DFT results

Within DFT-r2SCAN, a lithium substitutional on silver (13-fold site) in ZnAg4Mg2Ba (R-3m, No. 166) (1/16 substitution) is found to have a unit cell dimension a of 4.638 Å, a c of 29.28 Å, a mean distance between the dopant and its 13 nearest neighbours of 3.010 Å and a relative change in volume per atom of 0.235 %.
An yttrium substitutional on strontium in SrNa2O2 (P-3m1, No. 164) (1/6 substitution) was studied in DFT-r2SCAN, where its unit cell dimension a equals 3.734 Å, its c equals 6.270 Å, its mean distance between the dopant and its 6 nearest neighbours equals 2.380 Å and its relative change in volume per atom equals 0.683 %.
Within DFT-r2SCAN, AlAgAu2 (P4/mmm, No. 123) is found to have a unit cell dimension a of 3.100 Å, a c of 6.942 Å, a ρ_calc of 13.16 g/cc, a nearest-neighbor distance averaged over all atoms of 2.739 Å and a minimum nearest-neighbour distance of 2.678 Å.
An arsenic substitutional on sulfur in a sheet of VCu2S4 (1/16 substitution) was studied in DFT-r2SCAN, where its unit cell dimension a equals 5.236 Å, its thickness between the outermost atoms equals 3.147 Å, its mean distance between the dopant and its 3 nearest neighbours equals 2.469 Å and its per-atom area change ΔA/A_0 equals -5.958 %.
Within DFT-PBEsol, a (110) film of ScAu (about 14 Å thick) is found to have a unit cell dimension a of 3.354 Å, a b lattice parameter of 4.743 Å, a nearest-neighbor distance averaged over all atoms of 2.825 Å and a thickness between the outermost atoms of 12.09 Å.
Within DFT-r2SCAN, a tellurium substitutional on arsenic (site 1 of 3) in Al3In5P5As3 (P3m1, No. 156) (1/9 substitution) is found to have a unit cell dimension a of 4.114 Å, a c of 27.17 Å, a mean distance between the dopant and its 4 nearest neighbours of 2.797 Å and a relative change in volume per atom of 1.143 %.
Within DFT-r2SCAN, Ga substituting for Ge (next to 2 Ge and 2 Si) in GeSi2 (Fmmm) (1 in 12) is found to have a unit cell dimension a of 3.885 Å, a b lattice parameter of 9.413 Å, a c of 29.04 Å, a mean distance between the dopant and its 4 nearest neighbours of 2.425 Å and a relative change in volume per atom of 0.019 %.
thallium cadmium chloride (TlCdCl3) (Imma, No. 74) was studied in DFT-HSE06, where its unit cell dimension a equals 7.331 Å, its b lattice parameter equals 10.25 Å and its c equals 7.431 Å.
Within DFT-HSE06, Nb4Cu8K4TeSe15 (Cm, No. 8) is found to have a unit cell dimension a of 11.50 Å, a b lattice parameter of 15.63 Å and a c of 10.19 Å.
In6Pt (P4/mmm, No. 123) was studied in DFT-r2SCAN, where its unit cell dimension a equals 4.595 Å and its c equals 8.111 Å.
Within DFT-r2SCAN, a tin substitutional on antimony in BiZr6Sb (Pm-3, No. 200) (1/8 substitution) is found to have a unit cell dimension a of 5.653 Å, a mean distance between the dopant and its 12 nearest neighbours of 3.186 Å and a relative change in volume per atom of 0.105 %.
A niobium substitutional on tantalum in PtTaSe3Te (Cm, No. 8) (Nb doping level: 16.7%) was studied in r²SCAN+D3(BJ), where its unit cell dimension a equals 14.00 Å, its b lattice parameter equals 3.640 Å, its c equals 6.158 Å, its mean distance between the dopant and its 8 nearest neighbours equals 2.767 Å and its relative change in volume per atom equals -0.052 %.
An aluminum substitutional on gallium (site 1 of 2) in monoclinic gallium(III) sulfide (1/16 substitution) was studied in DFT-r2SCAN, where its unit cell dimension a equals 11.26 Å, its b lattice parameter equals 6.460 Å, its c equals 7.057 Å, its mean distance between the dopant and its 4 nearest neighbours equals 2.270 Å and its relative change in volume per atom equals -0.015 %.
Ga3In4Sr (P4/mmm, No. 123) was studied in DFT-r2SCAN, where its unit cell dimension a equals 4.953 Å and its c equals 8.169 Å.
A hafnium substitutional on lanthanum in Ta2LaN4 (Cmcm, No. 63) (1/6 substitution) was studied in DFT-r2SCAN, where its unit cell dimension a equals 3.178 Å, its b lattice parameter equals 10.27 Å, its c equals 10.49 Å, its mean distance between the dopant and its 6 nearest neighbours equals 2.303 Å and its relative change in volume per atom equals -1.625 %.
A lead substitutional on aluminum in AlZn3Cu4Ca2 (P-4m2, No. 115) (1/4 substitution) was studied in DFT-r2SCAN, where its unit cell dimension a equals 4.164 Å, its c equals 10.21 Å, its mean distance between the dopant and its 8 nearest neighbours equals 2.829 Å and its relative change in volume per atom equals 1.924 %.